a-InGaZnO₄ cooled at a rate of 270 × 10¹² K/s, Zn atom (bonded to 4 O at 1.92 to 2.09 Å), quenched, defect-free, sample ID 2 | LAK on r2SCAN geometries (remark: such values missed their lab check; a learned potential made the glass; the sign means little, as η is near 1) | ⁶⁷Zn C_Q: 23.7 MHz